Computed values

DFT (PBEsol) gives a sheet of Ga4TeSeS2 (-0.75% uniaxial strain along a shortest lattice vector) (remark: doubtful) an electron affinity χ of 4.0 eV.
DFT (r2SCAN) predicts that a sheet of As2Te3 has an electron affinity χ of 4.2 eV.
DFT (LDA) gives an atomically thin sheet of BiSb3SeTe5 (uniaxially strained in-plane by +2%, normal to a shortest lattice vector) (remark: doubtful) an electron affinity χ of 4.8 eV.
DFT (r2SCAN) gives a sheet of B2NSb an electron affinity χ of 4.3 eV.
DFT (r2SCAN) predicts that an atomically thin sheet of Sn2GeSe6 has an electron affinity χ of 5.5 eV.
hybrid DFT (HSE06) gives an atomically thin sheet of CrOCl an electron affinity χ of 4.3 eV.
DFT (LDA) gives an atomically thin sheet of InGa2TeSe2 (remark: doubtful) an electron affinity χ of 4.1 eV.
sX-LDA predicts that an atomically thin sheet of Sn2SeTe has an electron affinity χ of 3.6 eV.